[DFT (PBEsol)] TiSi (space group Cmmm), (010) surface, 6.2 Å film: density of states within about 0.2 eV of the Fermi energy = 0.732 states/eV per atom
[DFT (PBE)] NbSSe (space group P3m1), two-dimensional structure, number of layers: 4: density of states within about 0.2 eV of the Fermi energy = 0.586 states/eV per atom
[RPBE] Cr (space group Im-3m), (001) surface, 10.0 Å film (remark: doubtful): density of states within about 0.2 eV of the Fermi energy = 1.298 states/eV per atom
[rev-vdW-DF2] Sn2SSe2Te (space group Pm), two-dimensional structure, 1L nanosheet: density of states within about 0.2 eV of the Fermi energy = 0.212 states/eV per atom
[DFT (PBE)] L12 MnNi3(111) surface, 6.1 Å thin film: density of states within about 0.2 eV of the Fermi energy = 1.213 states/eV per atom, spin polarization around the Fermi energy = -36.75 %, largest local magnetic moment (spin contribution) = 3.544 μB
[DFT (PBEsol)] CsCl-type RhIn (space group Pm-3m), (110) surface, 13.5 Å film: density of states within about 0.2 eV of the Fermi energy = 0.386 states/eV per atom
[DFT-LDA] Cu3Sn(0001) surface (space group P63/mmc), 4.3 Å thin film: density of states within about 0.2 eV of the Fermi energy = 0.503 states/eV per atom
[DFT (PBE)] alpha-diplatinum silicide(101) surface, 9.8 Å thin film: density of states within about 0.2 eV of the Fermi energy = 0.311 states/eV per atom
[r2SCAN meta-GGA] CaGe(001) surface (space group Cmcm), 3.9 Å thin film: density of states within about 0.2 eV of the Fermi energy = 1.090 states/eV per atom
[MS2] TiSnS2Se2 (space group P2/m), sheet, 1 layer: density of states within about 0.2 eV of the Fermi energy = 0.174 states/eV per atom
[DFT (PBE)] Nb2C (diniobium carbide) (space group P-3m1), (11-20) surface plane, 6.3 Å thin film: density of states within about 0.2 eV of the Fermi energy = 0.880 states/eV per atom
[DFT (PBE)] CoCuGeSi(010) surface (space group Pmn21), 16.9 Å thin film: density of states within about 0.2 eV of the Fermi energy = 0.478 states/eV per atom
[DFT (PBE)] Sr2CoH6 (space group Fm-3m), (111) surface, 12.9 Å film: density of states within about 0.2 eV of the Fermi energy = 0.223 states/eV per atom
[r2SCAN meta-GGA] TiGe2, (010) film, about 11 Å thick: density of states within about 0.2 eV of the Fermi energy = 0.488 states/eV per atom
[PBE+SOC] 2H-niobium disulfide (space group P63/mmc), two-dimensional structure, number of layers: 3: density of states within about 0.2 eV of the Fermi energy = 0.848 states/eV per atom
[DFT (PBEsol)] TaMo, (010) slab, parent-cubic {110} orientation, with a thickness of about 9 Å: density of states within about 0.2 eV of the Fermi energy = 0.834 states/eV per atom